{"formula": "freestanding (100)-oriented Hf0.5Zr0.5O2 thin film 6 cation layers thick, cut from the ferroelectric orthorhombic Pca2_1 phase", "case": "polar axis c, Hf and Zr in alternate planes, with 2 H2O taken up on each face per 26 Å² cell", "xc": "r2SCAN+rVV10", "remark": "not checked against measurements", "mean bond length in cation layer 1 (counted from the polarization's positive face) [Å]": 2.135, "mean bond length in cation layer 2 (counted from the polarization's positive face) [Å]": 2.137, "mean bond length in cation layer 3 (counted from the polarization's positive face) [Å]": 2.139, "mean bond length in cation layer 4 (counted from the polarization's positive face) [Å]": 2.140, "mean bond length in cation layer 5 (counted from the polarization's positive face) [Å]": 2.141, "mean bond length in cation layer 6 (counted from the polarization's positive face) [Å]": 2.143}